Task: estimate the r²SCAN ΔSCF result for the F_N-V_Ga complex in GaN (charge -1, atom: F with 3 Ga at 2.06 to 2.09 Å, part of the defect) (remark: such values missed their lab check, which had only other elements).
Answer: F 1s core-level binding energy shift relative to substitutional F on the N site in charge state +2 -1.18 eV, F 1s BE shift due to initial-state effects, relative to the F-on-N defect at q = +2 -1.42 eV and final-state contribution to the F 1s core-level shift relative to F on the N site in charge state +2 0.24 eV

Task: estimate the r²SCAN ΔSCF result for F on O's site next to Ge on Si's site in alpha-quartz SiO2 (P3221) (charge +1, atom: F with 1 Si at 1.70 Å and 1 Ge at 1.95 Å, part of the defect) (remark: such values missed their lab check, which had only other elements).
Answer: F 1s core-level binding energy shift relative to substitutional F on the O site in charge state +1 -0.77 eV, F 1s BE shift due to initial-state effects, relative to the F-on-O defect at q = +1 -0.54 eV and final-state contribution to the F 1s core-level shift relative to F on the O site in charge state +1 -0.23 eV

Task: estimate the HSE06 ΔSCF on r²SCAN+rVV10 geometries result for an F atom (bonded to Si) of intact adsorbed SiF4 on amorphous Al2O3 surface at a coverage of 7.2 F atoms per nm² (surface concentration Γ = 0.90 nm⁻²) (remark: not checked against measurements; one small patch, and a learned potential made the glass; the surface is metastable, as it has a lower form; at best metastable, as a reacted form is lower; a bond of the surface opens).
Answer: ΔBE(F 1s) vs. F bonded to Si in SiF4(g) -1.26 eV

Task: estimate the PBEsol ΔSCF on r²SCAN+rVV10 geometries result for an F atom (in HF, which has no bond to the surface; bonded to H; donating an H bond to F) of reacted F2 (split into HF (with H from the slab, with no bond to the surface) and F (on Ru)) on H-covered Ru(0001) (θ = 1 ML, fcc sites) (surface concentration Γ = 0.99 nm⁻²) (remark: not checked against measurements; other products may be lower).
Answer: ΔEB(F 1s) vs. F bonded to F in F2(g), Φ of the adsorbate-free surface added -6.52 eV

Q: What does PBEsol ΔSCF on r²SCAN geometries give for the Sb_Si-F_i complex in Si (charge 0, atom: F with 1 Si at 1.76 Å, part of the defect) (remark: such values missed their lab check, which had only other elements; one k-point can split like atoms by about 0.3 eV)?
A: The F 1s XPS chemical shift vs. interstitial F (q = +1) is -3.26 eV.

Task: estimate the PBEsol ΔSCF on r²SCAN+rVV10 geometries result for an F atom (bonded to C, and to Mo of the surface; F-C 1.45 Å, F-surface Mo 2.34 Å; one of 2 alike) of intact adsorbed hexafluorobutadiene on clean Mo(110) surface (surface concentration Γ = 0.89 nm⁻²) (remark: not checked against measurements; at best metastable, as a reacted form is lower).
Answer: F 1s BE shift (adsorbate-free surface's work function added, ref. C-bound F in C4F6 gas, 1.31 Å from its non-H neighbor) -4.15 eV

Task: estimate the r²SCAN ΔSCF result for F on O's site next to interstitial H in monoclinic HfO2 (P21/c) (charge 0, on the O site with 3 Hf at 2.04 to 2.14 Å, atom: F with 3 Hf at 2.15 to 2.28 Å and 5 O at 2.52 to 2.64 Å, part of the defect) (remark: such values missed their lab check, which had only other elements).
Answer: F 1s core-level binding energy shift relative to substitutional F on the O site in charge state +1 -0.62 eV, F 1s BE shift due to initial-state effects, relative to the F-on-O defect at q = +1 -0.50 eV and final-state contribution to the F 1s core-level shift relative to F on the O site in charge state +1 -0.12 eV

Q: What does PBEsol ΔSCF on r²SCAN+rVV10 geometries give for an F atom (in F3Si; bonded to Si; one of 2 alike) of reacted SiF4 (split into F3Si (on Ru) and F (on Al and Ru)) on pristine RuAl(110) (surface concentration Γ = 1.00 nm⁻²) (remark: not checked against measurements; other products may be lower)?
A: The F 1s binding energy shift relative to F bonded to Si in gas-phase SiF4 (work function of the adsorbate-free surface added) is -4.51 eV.